Compound	System	Method	Remark	Zn 2p3/2 core-level shift from the substrate line (final-state part only) [eV]
hydroxylated wurtzite ZnO(0001) (5.6 bridging OH/nm²)	surface Zn atom (bonded to 3 O, and to C of the adsorbate; 1.0 Å below the adsorbate-free surface's top heavy atom) beside reacted InMe3 (split into C2H6In (on O) and CH3 (on Zn)), coverage = 0.92/nm2	r2SCAN ΔSCF on r2SCAN+rVV10 geometries	its lab check passed, but had no case like this; the slab has an unscreened polarization field; other products may be lower	-0.24